According to DFT (r2SCAN), MgSn2Bi2 [Cmc21] (remark: doubtful: it relaxed to a cell whose proportions differ from the given one's by over 8%) has a min. optical phonon freq. at Γ (imag. as negative) of 18.83 cm^-1.

According to PET-MAD-S 1.6 (machine-learned potential), Ca2HfZrSbP3 [Pm] (-0.5% biaxial strain in the (001) plane) has a min. optical phonon freq. at Γ (imag. as negative) of 68.95 cm^-1.